Computed values

Calculations on a surface Zn atom (bonded to 4 O; 1.4 Å below the adsorbate-free surface's top heavy atom) beside intact adsorbed SiMe3(NMe2) on hydroxylated wurtzite ZnO(0001) (5.6 bridging OH/nm²) (adsorbed at a surface density of 0.92 × 10¹⁴ per cm²) with PBEsol ΔSCF on r2SCAN+rVV10 geometries (remark: its lab check passed, but had no case like this; the slab has an unscreened polarization field; the slab's own field lowers the top's lines by roughly 0.2 eV against the substrate's; its calibration, in a metal, may not carry over; a bond of the surface opens) yield a core-level Zn 2p3/2 binding energy (from the vacuum level of the adsorbate-free surface, calibrated to one measured line) of 1024.62 eV.